First-principles data

r2SCAN meta-GGA predicts that CrVZrN3 in P3m1 has a net magnetic moment μ of 0.71 Bohr magnetons per atom.

r2SCAN meta-GGA predicts that Sc5Bi4S in I4/mmm (cell parameters taken from Sc5Sb4S) has a D(E) averaged from about 0.2 eV below to about 0.2 eV above EF of 0.264 states/eV per atom, an arithmetic mean of the Voigt and Reuss shear moduli of 44.67 GPa, a Young's modulus E in the Hill approximation of 113.8 GPa, a c11 of 134.7 GPa, a c12 of 79.80 GPa and a c13 of 32.60 GPa.

r²SCAN+rVV10 gives C3I3As3 in R-3c (at 3 GPa) a theoretical lowest direct band-gap energy E_dir of 1.203 eV.

DFT (PBEsol) predicts that MnCoNi14 in Amm2 (-2.4% uniaxial strain parallel to [010]) has a V/N of 10.4 Å³ per atom.

PET-OMat-S+D3(BJ) (machine-learned potential) gives In3GaTeSe3 in R3m a formation enthalpy of -0.42 eV atom⁻¹.

HSE06 hybrid DFT predicts that UV2O6 in C2/m has a net magnetic moment μ of 0.44 Bohr magnetons per atom.

r2SCAN meta-GGA predicts that Ta5Nb2 in I4/mmm has a lattice constant a of 3.303 Å, a lattice parameter c of 23.17 Å, a calculated density of 14.33 g cm⁻³, a mean distance to the closest neighbouring atom of 2.859 Å, a shortest Ta–neighbor distance in the first coordination shell of 2.862 Å and a longest Ta–neighbour distance in the first coordination sphere of 2.868 Å.

DFT (PBEsol) gives Li2CuCl3 in I4/mmm a directionally averaged hole effective mass (harmonic mean) of 0.843 m_e, an arithmetic mean of the Voigt and Reuss shear moduli of 19.52 GPa, a Young's modulus E in the Hill approximation of 51.28 GPa, a c11 of 71.65 GPa and a c12 of 29.91 GPa.

DFT (PBEsol) predicts that CuCd2AlTe4 in I-42m has a conduction-band effective mass of 0.08 m_e.

DFT-LDA predicts that Ga3Al5N8 in P1 (P1 chemical order, 58% hetero-pairs) (remark: doubtful: it includes the strain energy of another functional's geometry) has an energy relative to the Pm ordering with 50% unlike pairs of -3.808 meV per atom.

DFT-LDA gives Ag8Ni in I4/mmm (-1.5% biaxial strain parallel to (001)) a D(E) averaged from about 0.2 eV below to about 0.2 eV above EF of 0.337 states/eV per atom.

HSE06 hybrid DFT predicts that NaLiV2Se3S in C2/m (-1.5% biaxial strain parallel to (001)) has a V/N of 16.6 Å³ per atom.